Computed values

We ran r²SCAN on interstitial H near the interface of amorphous Al2O3 on amorphous SiO2 (4.3 Å into the amorphous SiO2 from interface 2, bonded to 1 O at charge +1, bonded to 1 Si at charge -1) (remark: one site in one model; shallow levels aren't counted; its depth differs with its charge) and found that its stable charge with the Fermi level at the VBM of amorphous Al2O3 is 1 e and its stable charge with the Fermi level at the CBM of amorphous Al2O3 is -1 e.